Task: estimate the PW91 result for thallium gallium telluride [I4/mcm, No. 140] (remark: doubtful: it includes the strain energy of another functional's geometry).
Answer: ΔEf -0.35 eV atom⁻¹

Q: What does PBEsol+D3(BJ) give for aluminum indium gallium arsenide (AlInGa4As6) [Cm, No. 8] (remark: doubtful: it includes the strain energy of another functional's geometry)?
A: The ΔEf is -0.25 eV atom⁻¹.

Task: estimate the LDA result for titanium molybdenum nitride (TiMoN2) [P-3m1, No. 164].
Answer: ΔEf -1.42 eV atom⁻¹

Q: What does PBEsol give for TiTaAl2 [Pmmm]?
A: The ΔEf is -0.33 eV atom⁻¹.

Task: estimate the r2SCAN+D3(BJ) result for NbW3Se3S5 [Pm, No. 6].
Answer: ΔEf -0.78 eV atom⁻¹

Q: What does r²SCAN give for zinc cadmium selenide (Zn3CdSe4) [P-43m, No. 215]?
A: The ΔEf is -0.81 eV atom⁻¹.

Q: What does r2SCAN+D4 give for a sheet of brucite MgH2O2 [P-3m1] (1 layer) (remark: doubtful: it includes the strain energy of another functional's geometry)?
A: The ΔEf is -1.88 eV atom⁻¹.

Task: estimate the PBE result for CoCu [P2/m] (remark: doubtful: it includes the strain energy of another functional's geometry).
Answer: ΔEf 0.16 eV atom⁻¹

Task: estimate the LDA result for chalcopyrite cadmium tin arsenide.
Answer: ΔEf -0.09 eV atom⁻¹
Experiment gives it a formation enthalpy of -60.7 kJ/mol.

Q: What does MACE-MPA-0 (machine-learned potential) give for yttrium scandium aluminum nitride (Y2Sc2AlN5) [Cm, No. 8]?
A: The ΔEf is -1.59 eV atom⁻¹.

Task: estimate the PET-MAD-S 1.6 (machine-learned potential) result for indium bismuth phosphide (In4BiP3) [I4mm, No. 107].
Answer: ΔEf 0.07 eV atom⁻¹

Q: What does r²SCAN give for GeSnSi2O8 [P2/m]?
A: The ΔEf is -2.26 eV atom⁻¹.